Computed values

At the r2SCAN+SOC level, Hf3Nb6Al5Hg (Cmmm) (closely spaced dopants) (remark: doubtful: it includes the strain energy of another functional's geometry) shows an E(pair) − E(isolated defects) of -0.003 eV.
According to DFT (PBEsol), the point defect Cu_Ag in MgAg2SiSe4 (I-42m) (10% Cu-doped) has a calculated largest eigenvalue gap in the neighborhood of the Fermi level of 0.698 eV and a calculated HOMO-LUMO gap of 0.698 eV.
At the r2SCAN meta-GGA level, Hf2AgPdCu2 (I4/mmm) shows a volume per atom of 16.3 A^3/atom.
At the BEEF-vdW level, In3AsSSe2 (100) (Pmn21) (film thickness 10.3 Å) shows a CBM depth below vacuum of 4.67 eV.
At the r2SCAN+D3(BJ) level, the point defect Bi_Se (site 3 of 7) in TiMo3Se7Te (P1) (1 out of 14) shows a cell parameter a of 3.370 Å, a length of lattice vector b of 5.868 Å, a lattice constant c of 13.54 Å, an average nearest-neighbor distance at the 3-coordinate dopant site of 2.880 Å and a lattice volume change on a per-atom basis of 1.007 %.
According to N12, the (110) facet of ytterbium hexaboride (YbB6) (Pm-3m) (film thickness 14.5 Å) (remark: doubtful: it includes the strain energy of another functional's geometry) has a surface energy of 3.20 J/m².
According to HSE06 hybrid DFT, Cu2Al3 (11-20) (P-3m1) (film thickness 4.1 Å) has an electronic density of states near the Fermi level (within about 0.2 eV) of 0.266 states/eV per atom.
At the sX-LDA level, a (001) thin film of InSn2 (ca. 7 Å thick) shows an electron work function of 4.13 eV.
According to MVS, the point defect As_N (site 5 of 8) in ordered In0.125Al0.875N (Pm) (1 out of 16) has a calculated largest eigenvalue gap in the neighborhood of the Fermi level of 2.422 eV and a calculated HOMO-LUMO gap of 2.422 eV.
According to HSE06 hybrid DFT, Tl4NiPtBr8 (I4/mmm) has a calculated E_g of 2.24 eV.
According to DFT (PBEsol), PtAg (010) (Pmmn) (film thickness 4.7 Å) has a surface energy of 1.40 J/m².
At the r2SCAN meta-GGA level, MgPdGa (P-62m) shows a cell parameter a of 7.382 Å, a lattice constant c of 3.081 Å, a density of 6.866 g/cc, a mean NN distance of 2.682 Å and an average nearest-neighbor distance around Pd (CN = 11) of 2.783 Å.
At the r2SCAN meta-GGA level, K3TiTa2O9 (P-3m1) shows a cell parameter a of 5.616 Å and a lattice constant c of 6.880 Å.
At the r2SCAN meta-GGA level, a (110) thin film of Sr4Mg3Ag (film thickness ~11 Å, plane indexed on the ordered lattice, Eu replacing the outermost Sr atoms) shows an electronic density of states near the Fermi level (within about 0.2 eV) of 0.885 states/eV per atom, a spin polarization near E_F of 2.96 % and a max. atomic spin moment m_s of 7.191 Bohr magnetons.
At the r2SCAN+D3(BJ) level, the neutral point defect In_Sc (10-fold site) in Sc4In2O (I4/mmm) (35-atom simulation cell) shows an electronic density of states near the Fermi level (within about 0.4 eV) of 0.451 states/eV per atom.
At the DFT (PBEsol) level, ordered Mg0.5Zn0.5Zr2 (P4/mmm) shows a formation enthalpy of -0.09 eV atom⁻¹.